- CsRbSn2I6 (P4/mmm): DFT (PBE) volumetric mass density 4.056 g/cm3, mean NN distance 3.401 Å, unit-cell parameter a 6.293 Å, lattice constant c 12.58 Å, average I-site bond length (2 nearest neighbors) 3.146 Å
- WC-type MoN: DFT (PBEsol) volumetric mass density 9.243 g/cm3, mean NN distance 2.165 Å, unit-cell parameter a 2.843 Å, lattice constant c 2.823 Å, average N-site bond length (6 nearest neighbors) 2.165 Å [experiment: a = 2.86, c = 2.804 Å (WC type); MoN (hexagonal): density = 9.2 g/cm³ (298 K)]
- monoclinic WSi3O8 (C2/m): DFT (PBE) volumetric mass density 6.137 g/cm3, mean NN distance 1.821 Å, unit-cell parameter a 8.618 Å, cell parameter along the b axis 5.746 Å, lattice constant c 4.330 Å, lattice parameter β (conventional cell) 91.51 deg
- HgBe2STe2 (P3m1): DFT (PBE) volumetric mass density 5.843 g/cm3, mean NN distance 2.366 Å, unit-cell parameter a 4.032 Å, lattice constant c 10.21 Å, mean distance between the Be site and its first-shell neighbors 2.337 Å
- rhombohedral MgZr (R-3m): r2SCAN meta-GGA volumetric mass density 4.283 g/cm3, mean NN distance 3.068 Å, unit-cell parameter a 3.068 Å, lattice constant c 16.48 Å, average Zr-site bond length (12 nearest neighbors) 3.169 Å
- rhombohedral Ta5CO4 (R-3m), at 3 GPa: DFT (PBEsol) volumetric mass density 15.02 g/cm3, mean NN distance 2.216 Å, average O-site bond length (6 nearest neighbors) 2.287 Å
- hexagonal YAgSn (P-62m): r2SCAN meta-GGA volumetric mass density 7.404 g/cm3, mean NN distance 2.948 Å, unit-cell parameter a 7.398 Å, lattice constant c 4.479 Å, average Y-site bond length (15 nearest neighbors) 3.450 Å
- Ta2NbCN2 (Ima2): DFT (PBE) volumetric mass density 11.63 g/cm3, mean NN distance 2.102 Å, unit-cell parameter a 5.863 Å, cell parameter along the b axis 9.093 Å, lattice constant c 5.298 Å
- monoclinic WReS2Se2 (Pm): PBE+D3(BJ) volumetric mass density 8.814 g/cm3, mean NN distance 2.437 Å, unit-cell parameter a 5.617 Å, cell parameter along the b axis 3.153 Å, lattice constant c 12.60 Å, lattice parameter β (conventional cell) 91.20 deg
- tetragonal Ba3Si2 (P43212): DFT-LDA volumetric mass density 4.957 g/cm3, mean NN distance 2.956 Å, unit-cell parameter a 6.126 Å, lattice constant c 16.72 Å, mean distance between the Si site and its first-shell neighbors 2.413 Å
- orthorhombic LaSbN2I2 (Pmm2): PBE+D3(BJ) volumetric mass density 5.636 g/cm3, mean NN distance 2.518 Å, unit-cell parameter a 3.846 Å, cell parameter along the b axis 4.182 Å, lattice constant c 9.936 Å, average I-site bond length (2 nearest neighbors) 3.127 Å
- hexagonal LiAgC12 (P6/mmm): DFT (PBE) volumetric mass density 2.325 g/cm3, mean NN distance 1.692 Å, unit-cell parameter a 4.287 Å
- hexagonal SnMoSe4 (P-6m2): rev-vdW-DF2 volumetric mass density 6.406 g/cm3, mean NN distance 2.658 Å, unit-cell parameter a 3.528 Å, lattice constant c 12.76 Å, average Se-site bond length (3 nearest neighbors) 2.658 Å
- rhombohedral Ga2SeS (R3m): PBE+D3(BJ) (remark: doubtful) volumetric mass density 4.501 g/cm3, lattice constant c 23.44 Å
- fluorite CaF2, +1% uniaxial strain parallel to [001]: DFT (PBE) volumetric mass density 3.072 g/cm3, mean NN distance 2.393 Å, shortest Ca–neighbor distance in the first coordination shell 2.393 Å, longest Ca bond length in the first coordination shell 2.393 Å, mean transverse strain ε_trans -0.206 % [experiment: unstrained CaF2 (CaF2 type, Fm-3m): density = 3.18 g/cm³]
- zinc-blende InBi: DFT (PBEsol) volumetric mass density 7.080 g/cm3, mean NN distance 2.911 Å, unit-cell parameter a 6.722 Å, shortest Bi–X distance (X any atom) 2.911 Å